{"compound": "monolayer F-terminated Si(111) (one F per top Si atom) after uptake of a further 5.2 F atoms per nm²", "system": "removal of one surface atom as SiF2(g), 1.15 nm² supercell", "method": "RPBE//r2SCAN+rVV10", "remark": "not checked against measurements; a rebuilt layer, which a real surface needn't reach; an upper bound", "lowest removal energy found among the sites, with any ligands supplied by the surface [eV]": 1.53}
{"compound": "HF/m-WO₃(001) at a coverage of 5.5 HF per nm², starting from the clean surface", "system": "removal of one surface atom as WO2F2(g), 1.08 nm² supercell", "method": "rev-vdW-DF2//r2SCAN+rVV10", "remark": "not checked against measurements; an upper bound", "lowest removal energy found among the sites, with any ligands supplied by the surface [eV]": 3.84}
{"compound": "initially bare tetragonal SrTiO3(001), SrO-ended, after adsorbing 9.9 HF per nm²", "system": "removal of one surface atom as SrF2(g), 1.21 nm² cell", "method": "rev-vdW-DF2//r2SCAN+rVV10", "remark": "not checked against measurements; a rebuilt layer, which a real surface needn't reach; an upper bound", "lowest removal energy found among the sites, with any ligands supplied by the surface [eV]": 4.13}
{"compound": "Br-adsorbed InP(110) (θ = 2.7 Br/nm², initially adsorbate-free surface)", "system": "removal of one surface atom as InBr3(g), 1.47 nm² supercell", "method": "rev-vdW-DF2//r2SCAN+rVV10", "remark": "not checked against measurements; a rebuilt layer, which a real surface needn't reach; an upper bound", "lowest removal energy found among the sites, with any ligands supplied by the surface [eV]": 4.58}
{"compound": "Ge(100)-(2×1), with one H on each dimer atom, after adsorbing 0.8 O per nm²", "system": "removal of one surface atom as GeO(g), 1.28 nm² cell", "method": "r2SCAN+rVV10", "remark": "not checked against measurements; an upper bound", "lowest removal energy found among the sites, with any ligands supplied by the surface [eV]": 3.79}
{"compound": "(0001) face of 4H-SiC with one H on each top Si atom, after adsorbing 6.1 HF units per nm²", "system": "removal of one surface atom as SiF4(g), 0.98 nm² supercell", "method": "r2SCAN+rVV10", "remark": "not checked against measurements; a rebuilt layer, which a real surface needn't reach; an upper bound; on the hexagonally stacked one of this polytype's two terraces", "lowest removal energy found among the sites, with any ligands supplied by the surface [eV]": 2.82}
{"compound": "initially bare Si0.5Ge0.5(100), with buckled dimers (p(2×2)), after adsorbing 1.6 O per nm²", "system": "removal of one surface atom as Si(g), 1.23 nm² cell", "method": "RPBE//r2SCAN+rVV10", "remark": "not checked against measurements; a rebuilt layer, which a real surface needn't reach; an upper bound; one random arrangement of the alloy", "lowest removal energy found among the sites, with any ligands supplied by the surface [eV]": 5.49}
{"compound": "initially bare Rh(100), after adsorbing 7.0 I per nm²", "system": "removal of one surface atom as Rh(g), 1.15 nm² cell", "method": "RPBE//r2SCAN+rVV10", "remark": "not checked against measurements; an upper bound; r2SCAN+rVV10's magnetism here may be an artefact", "lowest removal energy found among the sites, with any ligands supplied by the surface [eV]": 4.97}
{"compound": "initially bare hexagonal La2O3(0001), after replacing 1.7 O per nm² by 2 Br each", "system": "removal of one surface atom as LaBr3(g), 1.20 nm² cell", "method": "r2SCAN+rVV10", "remark": "not checked against measurements; an upper bound", "lowest removal energy found among the sites, with any ligands supplied by the surface [eV]": 6.76}
{"compound": "initially bare GaAs(110), after adsorbing 4.4 HBr per nm²", "system": "removal of one surface atom as AsBr3(g), 1.35 nm² cell", "method": "r2SCAN+rVV10", "remark": "not checked against measurements; an upper bound", "lowest removal energy found among the sites, with any ligands supplied by the surface [eV]": 6.28}
{"compound": "originally bare ZrN(100) in which 2.4 N per nm² were replaced by 3 Cl apiece", "system": "removal of one surface atom as ZrCl4(g), 0.84 nm² supercell", "method": "r2SCAN+rVV10", "remark": "not checked against measurements; an upper bound", "lowest removal energy found among the sites, with any ligands supplied by the surface [eV]": 5.85}
{"compound": "diamond(100)-(2×1), with one H on each dimer atom, after replacing 4.0 H per nm² by F", "system": "removal of one surface atom as CF2(g), 1.01 nm² supercell", "method": "r2SCAN+rVV10", "remark": "not checked against measurements; an upper bound", "lowest removal energy found among the sites, with any ligands supplied by the surface [eV]": 8.82}
{"compound": "Cl adsorbed on clean Au(100), coverage 5.9 nm⁻²", "system": "removal of one surface atom as AuCl(g), 1.34 nm² supercell", "method": "r2SCAN+rVV10", "remark": "not checked against measurements; an upper bound", "lowest removal energy found among the sites, with any ligands supplied by the surface [eV]": 3.68}
{"compound": "O/CoSi₂(111) (Si-Co-Si trilayer termination) at 24.6 O nm⁻², from the clean surface", "system": "removal of one surface atom as Co(g), 1.10 nm² supercell", "method": "r2SCAN+rVV10", "remark": "not checked against measurements; a rebuilt layer, which a real surface needn't reach; an upper bound; the slab may be too thin", "lowest removal energy found among the sites, with any ligands supplied by the surface [eV]": 5.07}
{"compound": "hydroxylated MgO(111) (13.1 bridging OH/nm²) after OH → F exchange at 3.3 sites per nm²", "system": "removal of one surface atom as MgF2(g), 0.92 nm² supercell", "method": "rev-vdW-DF2//r2SCAN+rVV10", "remark": "not checked against measurements; an upper bound", "lowest removal energy found among the sites, with any ligands supplied by the surface [eV]": 7.05}